{"compound": "Zr2PtSi2Ge", "space_group": "#31", "system": "(100) face, d_slab = 6.0 Å", "method": "PBEsol", "near-Fermi-level density of states (DOS, window half-width ≈ 0.2 eV) [states/eV per atom]": 0.594}
{"compound": "TaNbCrFe", "space_group": "#99", "system": "(110) face, d_slab = 6.5 Å", "method": "HSE06", "near-Fermi-level density of states (DOS, window half-width ≈ 0.2 eV) [states/eV per atom]": 0.569, "degree of spin polarisation around EF [%]": -11.12, "largest atomic spin magnetic moment [μ_B]": 3.199}
{"compound": "V7Si", "space_group": "#139", "method": "BEEF-vdW", "near-Fermi-level density of states (DOS, window half-width ≈ 0.2 eV) [states/eV per atom]": 1.402}
{"compound": "YRhGe", "space_group": "#62", "system": "(110) face, d_slab = 3.6 Å", "method": "r2SCAN+SOC", "near-Fermi-level density of states (DOS, window half-width ≈ 0.2 eV) [states/eV per atom]": 0.753}